Within HISS, substitutional Ga on an Si site near the amorphous SiO2/amorphous InGaZnO4 interface (1.3 Å into the amorphous SiO2 from interface 1, at a site bonded to 4 O, Fermi level at the VBM of amorphous InGaZnO4, against α-Ga and Si) (remark: one site in one model; a hybrid's energy for a metal is a doubtful reference; not checked against measurements) is found to have a ΔEf, charge state +1 of 4.69 eV, a ΔEf, charge state 0 of 6.26 eV and a ΔEf, charge state -1 of 7.17 eV.
a single silicon vacancy near the boundary between SiO2 and (001) Si0.5Ge0.5 epitaxially strained to Si (7.9 Å into the Si0.5Ge0.5 from interface 1, at a site bonded to 2 Ge + 2 Si, Fermi level at the VBM of Si0.5Ge0.5, against Si) was studied in HSE06 (remark: one site in one model; the defect moves or rebonds away from this site; not checked against measurements), where its ΔEf, charge state -3 equals 4.97 eV.
substitutional Sn on an In site near the amorphous HfO2/amorphous In3GaZn2O8 interface (2.4 Å into the amorphous In3GaZn2O8 from interface 2, at a site bonded to 6 O, Fermi level at the VBM of amorphous In3GaZn2O8, against grey Sn and tetragonal In) was studied in HSE06 (remark: one site in one model; a hybrid's energy for a metal is a doubtful reference; not checked against measurements), where its ΔEf, charge state +1 equals -2.52 eV.
Cl_i in a-InGaZnO4 (at a site where it rests at charge -1 as a chloride ion, with Cl bonded to In at 2.58 Å, Fermi level at the conduction band minimum, against ½Cl2) was studied in HSE06 (remark: a learned potential made the glass; not checked against measurements; one site in one model), where its ΔEf (charge -1) equals -1.30 eV.
a Si vacancy near the interface of SiO2 on the polar faces of 4H-SiC (model 3) (3.2 Å into the 4H-SiC from interface 1, the Si face, (0001), of 4H-SiC against SiO2, at a site bonded to 4 C, Fermi level at the VBM of 4H-SiC, against Si) was studied in HISS (remark: one site in one model; not checked against measurements), where its ΔEf, charge state -1 equals 9.63 eV, its ΔEf, charge state -2 equals 12.11 eV, its ΔEf, charge state -3 equals 15.28 eV and its ΔEf, charge state -4 equals 19.05 eV.
Within r²SCAN+rVV10//rev-vdW-DF2, ZrCp2Cl adsorbed on Al-terminated D023-ZrAl3(110) (remark: the same calculation in rev-vdW-DF2 missed its lab check; some starts fell apart, so it may be short-lived) is found to have an energy of formation from Zr(s), CH4(g), HCl(g) and H2(g) of 8.00 eV.
Within RPBE//rev-vdW-DF2, ruthenium cyclo[C(CH2CH2)CHCHCHCH] species on Al/Ru-terminated RuAl(110) (remark: the same calculation in rev-vdW-DF2 missed its lab check) is found to have a formation energy relative to Ru(s), CH4(g) and H2(g) of 8.65 eV.
Within HISS, interstitial O near the interface of orthorhombic Hf0.5Zr0.5O2(100) on amorphous SiO2 (4.8 Å into the amorphous SiO2 from interface 1, bonded to 2 Si at charge 0, bonded to 2 Si at charge -2, Fermi level at the VBM of orthorhombic Hf0.5Zr0.5O2, against O2 molecules) (remark: one site in one model; the defect moves or rebonds away from this site; not checked against measurements) is found to have a ΔEf, charge state 0 of 1.86 eV.
Within optB88-vdW//rev-vdW-DF2, Rh(CH2CHCH2)(CH2CHCH)* on Rh(100) (remark: the same calculation in rev-vdW-DF2 missed its lab check) is found to have a formation energy relative to Rh(s), CH4(g) and H2(g) of 4.32 eV.
Within rev-vdW-DF2, CH3CCHC(CH2)O adsorbed on Al/Cu-terminated η2-CuAl(001) (axes b < c < a) (remark: this method missed its lab check) is found to have a formation energy referenced to gas-phase CH4, H2O and H2 of 3.87 eV.
F on O's site in amorphous In-Zn oxide (In:Zn = 1:5) (mean over sites, Fermi level at the conduction band minimum, against ½F2 and ½O2) was studied in DD-PBE0 (remark: a learned potential made the glass; not checked against measurements), where its ΔEf (charge +1) equals -0.97 eV.
atomic H adsorbed on Al/Sc-terminated Al3Sc(111) precovered with 8.6 CH3 per nm² (1.16 nm² cell) was studied in optB88-vdW//rev-vdW-DF2 (remark: the same calculation in rev-vdW-DF2 missed its lab check on clean surfaces), where its formation energy relative to H2(g) equals -0.37 eV and its adsorption energy relative to that on the clean surface (positive = destabilized) equals 0.07 eV.
interstitially incorporated H close to where an amorphous Al2O3 film meets bixbyite-phase In2O3(001) (0.9 Å into the bixbyite In2O3 from interface 1, bonded to 1 O at charge +1, bonded to 1 Al + 1 In at charge -1, Fermi level at the VBM of bixbyite In2O3, against H2 molecules) was studied in HISS (remark: one site in one model; not checked against measurements), where its ΔEf, charge state 0 equals 2.76 eV and its ΔEf, charge state -1 equals 5.06 eV.
SiH2CH3 adsorbed on Ru/Si-terminated CsCl-type RuSi(110) precovered with 2.1 tmm per nm² (0.97 nm² cell, tmm: trimethylenemethane) was studied in r²SCAN+rVV10//rev-vdW-DF2 (remark: the same calculation in rev-vdW-DF2 missed its lab check on clean surfaces), where its formation energy referenced to gas-phase CH4, SiH4 and H2 equals -1.27 eV and its adsorption energy relative to that on the clean surface (positive = destabilized) equals -0.01 eV.
self-trapped holes (a peroxide at charge +2) in amorphous In-Ga oxide (In:Ga = 1:5) (on atoms within a few Å of an O site at the top of the valence band, originally bonded to Ga at 1.85 Å, Ga at 1.90 Å, In at 2.23 Å, Fermi level at the conduction band minimum, against the perfect film) was studied in HISS (remark: a learned potential made the glass; not checked against measurements, and a related check on crystals missed; one site in one model), where its ΔEf (charge +2) equals 5.60 eV.
interstitial O near the interface of SiO2 on Si3N4 (5.8 Å into the amorphous SiO2 from interface 1, bonded to 1 O + 1 Si at charge 0, bonded to 2 Si at charge -2, Fermi level at the VBM of amorphous Si3N4, against O2 molecules) was studied in HISS (remark: one site in one model; its depth differs with its charge; not checked against measurements), where its ΔEf, charge state -1 equals 3.43 eV.
interstitial O near the interface of HfO2/SiO2 on Si(001) (0.1 Å into the amorphous SiO2 from interface 2, the first interface of SiO2 with HfO2, bonded to 1 Hf + 1 O + 1 Si at charge 0, bonded to 1 Hf + 1 Si at charge -2, Fermi level at the VBM of Si, against O2 molecules) was studied in HISS (remark: one site in one model; its depth differs with its charge; not checked against measurements), where its ΔEf, charge state -1 equals 0.68 eV.
Within rev-vdW-DF2, SiH3SiHSiH3 adsorbed on Si-terminated tetragonal WSi2(112) precovered with 9.6 Si per nm² (1.24 nm² cell) (remark: this method missed its lab check on clean surfaces; the surface itself rearranges) is found to have a formation energy relative to SiH4(g) and H2(g) of -1.11 eV and an adsorption energy relative to that on the clean surface (positive = destabilized) of 0.03 eV.
Within HSE06, O_i near the a-Al2O3/a-InGa3Zn2O8 interface (2.2 Å into the amorphous InGa3Zn2O8 from interface 1, bonded to 1 Al + 1 In + 1 Zn at charge +2, bonded to 2 Al + 1 Ga + 1 Zn at charge -2, Fermi level at the VBM of amorphous InGa3Zn2O8, against O2 molecules) (remark: one site in one model; the defect moves or rebonds away from this site; its depth differs with its charge; not checked against measurements) is found to have a ΔEf, charge state -2 of 4.79 eV.
Within r²SCAN+rVV10//rev-vdW-DF2, NH2NH adsorbate on Ir(111) predosed with 1.9 hfac per square nanometre (1.61 nm² cell, hfac: hexafluoroacetylacetonate) (remark: the same calculation in rev-vdW-DF2 missed its lab check on clean surfaces) is found to have a formation energy relative to NH3(g) and H2(g) of 0.01 eV.
CH3C(CH3)N on Al/Cu-terminated θ-CuAl2(101) was studied in RPBE//rev-vdW-DF2 (remark: the same calculation in rev-vdW-DF2 missed its lab check), where its formation energy referenced to gas-phase CH4, NH3 and H2 equals 2.89 eV.
interstitial O near the interface of SiO2 on GaN(1-100) (0.5 Å into the amorphous SiO2 from interface 1, bonded to 2 Si at charge 0, bonded to 2 Si at charge -2, Fermi level at the VBM of GaN, against O2 molecules) was studied in HISS (remark: one site in one model; the defect moves or rebonds away from this site; not checked against measurements), where its ΔEf, charge state 0 equals -1.71 eV and its ΔEf, charge state -1 equals 2.10 eV.
Within rev-vdW-DF2, atomic H adsorbate on Si-terminated NbSi2(10-12) with a preadsorbed Si density of 13.7 per nm² (1.53 nm² cell) (remark: this method missed its lab check on clean surfaces; the layer has a lower arrangement that the search missed) is found to have a formation energy relative to H2(g) of -0.43 eV and an adsorption energy relative to that on the clean surface (positive = destabilized) of 0.02 eV.
Within r²SCAN, an O vacancy near the interface of HfO2 on In-terminated InP(001) (2.1 Å into the amorphous HfO2 from interface 1, the upper cation-terminated (001) face of InP against HfO2, at a site bonded to 3 Hf, Fermi level at the VBM of InP, against O2 molecules) (remark: one site in one model; not checked against measurements) is found to have a ΔEf, charge state +1 of 3.63 eV.